Formula, Functional, Remark, Result
"Na(100)/TiIr3(110) stack, lattice match 3", r2SCAN+rVV10, -, work of separation 1.81 J/m²; shortest distance across 2.86 Å; contact potential -2.05 eV
LaMg3(111)/Ti2AlN(0001) stack, r2SCAN+rVV10, -, work of separation 2.55 J/m²; shortest distance across 2.83 Å; contact potential -1.98 eV
I4/mcm CuAl2(110) on P63mc CdS(0001)A, r2SCAN+rVV10, this method failed a lab check: work of separation, work of separation 1.19 J/m²
Ti(0001)/SrO2(001) stack, r2SCAN+rVV10, -, shortest distance across 1.87 Å; interface dipole 1.83 eV
MgBr2(0001)/TiO2(110) [P4_2/mnm] heterojunction, r2SCAN+rVV10 with HSE06 band edges, -, valence offset (film less substrate) 0.162 eV; conduction offset (film less substrate) 2.25 eV
vertical LaOBr/WSeTe heterostructure of monolayers, r2SCAN+rVV10 with HSE06 band edges, -, electron barrier from the lower sheet into the upper 0.767 eV
NbSe2(0001)/SiSe2(010) stack, r2SCAN+rVV10, -, shortest distance across 3.64 Å; interface dipole 0.266 eV
Ru5Si3(010)/Si(110) stack, r2SCAN+rVV10, this method failed a lab check: work of separation, work of separation 4.19 J/m²